First-principles data

Calculations on the reaction O-H* + MoOCl4 → O-MoOCl3* + HCl at a full inhibitor layer of butylphosphonic acid (bound by BuPO3H2 + OH* → PC4H10O3* + H2O; 3.4 per nm²) on amorphous SiO2 surface with an OH density of 4.1 nm⁻² (in-plane cell area 1.45 nm², pressure of the gas 10 Pa) with transition-state theory on rev-vdW-DF2//r²SCAN+rVV10 (remark: not checked against measurements; from a constrained structure, not a true saddle; one patch of a glass that a learned potential made; the slab has a lower form; the true top may be higher; with estimated vibrations) yield a log10 of the site-normalised net rate (s⁻¹) at 250 °C, parallel reactions not considered of -23.5, a log10 of the site-normalised net rate (s⁻¹) at 400 °C, parallel reactions not considered of -18.5 and a log10 of the site-normalised net rate (s⁻¹) at 550 °C, parallel reactions not considered of -15.3.